First-principles data

zincblende GaP [F-43m, #216], Ga antisite on the P site, charge +1, spin 3/2, about Td symmetry, nucleus: P with 4 Ga at 2.35 to 2.36 Å, 7.72 Å from the atom with the most spin, mean of 12 alike | HSE06 (remark: the ground state is unsure; the isotropic part lacks core polarization) | isotropic ³¹P hyperfine coupling constant: 6.70 MHz | ³¹P dipolar HFC A_dip (A∥ = A_iso + 2A_dip): 1.90 MHz